First-principles data

Compound & Case & Method & Remark & ¹⁷O NMR quadrupolar coupling parameter C_Q [MHz] \\
\hline
InGaZnO$_4$ quenched into the amorphous state at 270 K ps⁻¹ & O atom (bonded to 2 In, 1 Ga and 1 Zn at 1.85 to 2.47 Å), no defects, quench #3 & r2SCAN with semicore states & such values missed their lab check; a learned potential made the glass; the sign means little, as η is near 1 & -3.51 \\